Ba3Fe2O9Zn (space group P-3m1, trigonal) | r2SCAN | DOS within ~0.4 eV of EF 0.276 states/eV per atom | degree of spin polarisation around EF -29.04 % | largest on-site spin moment 2.688 μB
L12 Pt3Sn (space group Pm-3m) | r2SCAN+SOC | DOS within ~0.4 eV of EF 0.332 states/eV per atom
Cu2InMg (space group P6_3/mmc, hexagonal) | OFR2 | DOS within ~0.4 eV of EF 0.292 states/eV per atom
AlFe6Ga (space group P4/mmm, tetragonal), Ni_Fe (next to 4 Al and 8 Fe), Ni doping level: 16.7% | PBEsol+SOC | DOS within ~0.4 eV of EF 0.750 states/eV per atom | total spin moment per cell 11.89 μB | largest on-site spin moment 2.376 μB | largest orbital moment magnitude on any atom 0.059 μB
Pd2Si2Y (space group I4/mmm, tetragonal) | HSE12s | DOS within ~0.4 eV of EF 0.371 states/eV per atom
NiRuSc2 (space group Fm-3m, cubic), Ni_Ru^0, 32 atoms/cell | HSE06 | DOS within ~0.4 eV of EF 0.383 states/eV per atom
Sn3SrTi (space group P6_3/mmc, hexagonal), substitutional vanadium impurity at the titanium site, site fraction 1/6 | HISS | DOS within ~0.4 eV of EF 0.339 states/eV per atom
CTaTi (space group R3m, rhombohedral), Mo_Ta (site 1 of 2), site fraction 1/8 | HSE06 | DOS within ~0.4 eV of EF 0.476 states/eV per atom
Pt2Se8SnTi (space group P3m1, trigonal), V_Se^0 (site 1 of 8), 36 atoms/cell | optB88-vdW | DOS within ~0.4 eV of EF 0.305 states/eV per atom
AlCu2Ti (space group P4mm, tetragonal), V_Ti^0 (site 2 of 3), 48 atoms/cell | r2SCAN | DOS within ~0.4 eV of EF 0.560 states/eV per atom
indium monobismuthide (InBi) (space group P4/nmm, tetragonal), Ge_In, site fraction 1/16 | PBEsol | DOS within ~0.4 eV of EF 0.362 states/eV per atom
Ba2SrCr2O8 (space group R3m) | PBEsol | DOS within ~0.4 eV of EF 0.391 states/eV per atom | degree of spin polarisation around EF 97.89 % | largest on-site spin moment 0.793 μB
N4Ta2Y (space group Cmcm, orthorhombic), As_N (next to 3 Ta and 2 Y), site fraction 1/24 | HSE06 | DOS within ~0.4 eV of EF 0.112 states/eV per atom
Mo4Nb2W (space group Fmm2, orthorhombic), Ta_Nb (next to 2 Mo, 4 Nb and 2 W), Ta doping level: 25% | HSE06 | DOS within ~0.4 eV of EF 0.460 states/eV per atom
Co3Pt5 (space group Cmmm, orthorhombic) | r2SCAN+rVV10 | DOS within ~0.4 eV of EF 0.746 states/eV per atom | degree of spin polarisation around EF -39.61 % | largest on-site spin moment 2.238 μB
GeSi14Yb9 (space group R3, rhombohedral) | HSE06 | DOS within ~0.4 eV of EF 0.379 states/eV per atom
dihafnium silicide (Hf2Si) (space group I4/mcm, tetragonal), Cu_Hf, Cu doping level: 6.25% | N12 | DOS within ~0.4 eV of EF 0.606 states/eV per atom
NbIrNi4 (space group F-43m), neutral Nb vacancy, 24-atom cell | r2SCAN+rVV10 | DOS within ~0.4 eV of EF 1.097 states/eV per atom | degree of spin polarisation around EF -39.19 % | total spin moment per cell 8.066 μB | largest on-site spin moment 0.524 μB
HfNbSi6Ti (space group Cm, monoclinic) | r2SCAN+SOC | DOS within ~0.4 eV of EF 0.525 states/eV per atom
SrCa2In2Ge (space group Cmcm) | HSE06 | DOS within ~0.4 eV of EF 0.331 states/eV per atom
Hf5Ti3C8 (space group Cm) | HSE06 | DOS within ~0.4 eV of EF 0.105 states/eV per atom
Fe3AuN (space group Pm-3m) | r2SCAN | DOS within ~0.4 eV of EF 0.622 states/eV per atom | degree of spin polarisation around EF -74.32 % | largest on-site spin moment 2.754 μB
Ir10La6Pd2Sb9Sc3 (space group P2, monoclinic), two solute atoms far from each other | PBEsol | DOS within ~0.4 eV of EF 0.632 states/eV per atom
Ga2IrZr (space group Cmcm, orthorhombic) | HSE06 | DOS within ~0.4 eV of EF 0.362 states/eV per atom
Cu2Ge2Ni3 (space group R-3m, rhombohedral), C_i^0, 28 atoms/cell | r2SCAN | DOS within ~0.4 eV of EF 0.413 states/eV per atom
La2PdZn (space group P2_1/m, monoclinic), Ga_Zn, site fraction 1/8 | optB88-vdW | DOS within ~0.4 eV of EF 0.970 states/eV per atom
InRh4Se8 (space group I-4m2, tetragonal), Te_Se (4-fold site), site fraction 1/16 | BEEF-vdW | DOS within ~0.4 eV of EF 0.490 states/eV per atom
L12 Rh3V | optB88-vdW | DOS within ~0.4 eV of EF 0.771 states/eV per atom
AlCo2Fe (space group Fm-3m, cubic), Ru_Fe, site fraction 1/8 | r2SCAN+rVV10 | DOS within ~0.4 eV of EF 0.336 states/eV per atom | degree of spin polarisation around EF 10.19 % | total spin moment per cell 40.1 μB | largest on-site spin moment 2.959 μB
AuLa4Ru (space group C2/c, monoclinic) | HSE06 | DOS within ~0.4 eV of EF 0.811 states/eV per atom
CoPd (space group Pmma, orthorhombic) | LDA | DOS within ~0.4 eV of EF 1.188 states/eV per atom | degree of spin polarisation around EF -73.98 % | largest on-site spin moment 1.812 μB [lab value: CoPd (phase not stated): ordered moment = 1.97 μB (for Co, neutron diffraction)]
K4P2Pt (space group R-3m, rhombohedral), Ba_K (6-fold site), site fraction 1/16 | AM05 (remark: doubtful: a missing or small moment may come from starting with too little spin, or none) | DOS within ~0.4 eV of EF 0.652 states/eV per atom